DFT results

According to r2SCAN, a C vacancy defect (VC) in 4H-carborundum (minimum-energy configuration at every charge state) (remark: not checked against measurements) has a lowest principal elastic dipole moment at charge +2 and EF = Ev (positive sign: defect expands the lattice) of -4.3 eV, an elastic dipole tensor, middle principal component, q = +2, EF at VBM, positive if the defect expands the lattice of 2.5 eV and a P_max(q = +2, EF = E_VBM), largest eigenvalue of the elastic dipole tensor (positive = expansion) of 2.5 eV.

According to HSE06, a defect pair of a substitutional F impurity at the O site and N in an interstitial position (F_O–N_i) in m-hafnium dioxide (minimum-energy configuration at every charge state) (remark: not checked against measurements) has a lowest principal elastic dipole moment at charge 0 (positive sign: defect expands the lattice) of 2.8 eV, a P2 (q = 0), elastic dipole tensor eigenvalue with P1 ≤ P2 ≤ P3 (positive for expansion) of 8.3 eV and a highest principal component of the elastic dipole tensor, P_max (charge state 0, positive for expansion of the host) of 10.4 eV.